According to r2SCAN+U, lithium iron oxide (LiFe<sub>2</sub>O<sub>3</sub>) in Cc has a largest atomic moment of 3.79 μB, a magnetisation of 0.00 T and a lead of parallel spins over the best other order of -99 meV per magnetic atom.
At the r2SCAN+U level, MgFeMo2O8 in C2/m shows a largest atomic moment of 3.44 μB, a magnetisation of 0.00 T and a lead of parallel spins over the best other order of -3 meV per magnetic atom.
According to r2SCAN+rVV10, Mn<sub>5</sub>As<sub>2</sub>Te<sub>2</sub> in P-3m1 has a largest atomic moment of 4.34 μB, a magnetisation of 0.00 T and a lead of parallel spins over the best other order of -281 meV per magnetic atom.
According to DFT-r2SCAN, CoNiPt4 in C2/m has a largest atomic moment of 2.22 μB, a magnetisation of 0.63 T, a size of the spin polarisation at Fermi level of 48 % and a lead of parallel spins over the best other order of 54 meV per magnetic atom.